Crystal & Symmetry & Case & Functional & Remark & Result \\
\hline
NiAuGa & P4mm, #99 & - & r2SCAN+rVV10 & - & ρ$_{calc}$ 13.10 g cm⁻³; energy relative to competing phases 76 meV per atom; cohesive energy (E$_{coh}$) 4.12 eV atom⁻¹; Fermi-level density of states 0.37 per eV per atom \\
GdHf$_{16}$V(CN$_2$)$_9$N$_{18}$ & P3, #143 & - & r2SCAN & the magnetic order is undecided & maximum on-site magnetic moment 6.88 μ_B; volume magnetization μ$_{0M}$ 0.10 T; FM stabilisation energy against the most favourable competing order 0.0 meV per magnetic atom \\
Mn$_2$AlN$_3$ & P-3m1, #164 & - & r2SCAN+rVV10 & - & bulk modulus B$_0$ 235 GPa \\
Pt3Rh4Se13 & P1 & - & r2SCAN+rVV10 & - & magnetization M 0.0 Bohr magnetons per atom \\
MgZnWO$_5$ & C2/c, #15 & - & r2SCAN & - & ρ$_{calc}$ 5.30 g cm⁻³; energy relative to competing phases 149 meV per atom; cohesive energy (E$_{coh}$) 5.42 eV atom⁻¹ \\
Ti5V4C6 & C2/m & (001) surface & r2SCAN & - & surface energy per unit area 2.6 J m⁻² \\
LiAg$_3$PbTiO$_6$ & C2, #5 & - & r2SCAN & - & ΔH$_f$ -1.4 eV atom⁻¹ \\
FePt$_2$ & I4/mmm, #139 & (001) surface plane, slab: large & RPBE & - & RPBE ΔE$_{ads}$(*O) 1.88 eV \\
W$_4$Mo$_5$Se$_6$S$_{36}$ & P3, #143 & - & HSE06+D3 & - & theoretical smallest valence-to-conduction band separation at the same k-point 2.31 eV; theoretical band gap in the presence of spin-orbit coupling 2.17 eV; ρ$_{calc}$ 4.06 g cm⁻³; energy relative to competing phases 60 meV per atom \\
Ca$_2$Pd$_3$O$_5$ & Cmmm, #65 & - & r2SCAN & - & mean atomic volume 12 A^3/atom \\
CoIr$_2$ & P6$_3$/mmc, #194 & - & LDA & - & magnetization M 0.0 Bohr magnetons per atom \\
Sr$_{19}$O$_{18}$(O$_2$) & P4/n, #85 & - & HSE06 & - & theoretical energy band gap 4.2 eV \\
Ba$_2$NiTiO$_6$ & P-3m1, #164 & - & r2SCAN+U & - & ρ$_{calc}$ 5.66 g cm⁻³; energy relative to competing phases 69 meV per atom \\
K2Br & P63/mmc & (0001) surface & r2SCAN+rVV10 & - & surface energy per unit area 0.2 J m⁻² \\
Sr8Cu4(NO4)(AsO4)7 & Pm & - & PBEsol & - & theoretical energy band gap 0.8 eV \\
Tl$_8$HfMo$_6$O$_{24}$ & C2/m, #12 & (110) surface plane & r2SCAN & - & surface energy per unit area 0.2 J m⁻² \\